DFT results

| Formula | Case | Functional | Remark | Result |
|---|---|---|---|---|
| O vacancy in the vicinity of the a-InGaZnO$_{4}$/a-SiO$_{2}$ interface | a-SiO$_{2}$ side, 1.6 Å from interface 1, local coordination 2 Si + 1 Zn | r²SCAN | one site in one model; a metastable level in HSE06; a nearby site is lower; a lower state of another sort isn't counted; the same calculation in HSE06 missed its lab check | thermodynamic transition level ε(+1/0) relative to the valence band maximum of amorphous InGaZnO$_{4}$ 0.54 eV |
| interstitial O near the interface of amorphous Al2O3 on amorphous InGaZnO4 | 2.3 Å into the amorphous InGaZnO4 from interface 1, bonded to 2 O at charge +2, bonded to 2 Ga + 1 Zn at charge -2 | TASK | one site in one model; one charge is only metastable; the glass itself may hold the carrier; includes a wider rearrangement of the stack; the same calculation in HSE06 missed its lab check | thermodynamic transition level ε(+2/+1) relative to the valence band maximum of amorphous InGaZnO$_{4}$ -0.16 eV |